Simulation summary

DFT-r2SCAN gives an interstitial Cu atom in hexagonal Mg3BN3 a volume that one added Cu atom takes up of 11.9 Å³ and a change of the cell's net moment with one Cu atom added of 0.00 μB.